First-principles data

Q: What does r2SCAN ΔSCF on HSE06 geometries give for a Si atom (bonded to 3 O at 1.66 to 1.71 Å and 1 Hf at 3.08 Å; 1.3 Å from the defect's centre; 0.7 Å into the amorphous SiO2 from the interface) at an O vacancy (charge 0; 0.6 Å into the amorphous SiO2 from the interface) in a stack of layer of (001)-oriented m-HfO2 with an amorphous SiO2 underlayer (remark: atoms' shifts narrowly missed their lab check; one small model of the interface; the frozen core made Si's shifts 12% too large in test molecules)?
A: The Si 2p BE shift vs. the same atom without the defect is -1.37 eV.